DFT results

crystal & system & method & remark & energy of the activated complex relative to the reactant in the gas phase [eV] \\
\hline
reaction Ru(PhEt)(chd)* → Ru(chd)* + PhEt* on Ru(10-15) precovered with 11.8 H per nm² & 1.69 nm² cell, PhEt: ethylbenzene, chd: 1,3-cyclohexadiene & optB88-vdW//rev-vdW-DF2 & the same calculation in rev-vdW-DF2 missed its lab check on clean surfaces' barriers; the barrier may be too high, as the path starts above the reactants' lowest state; any barrier to entering the layer is left out & -3.12 \\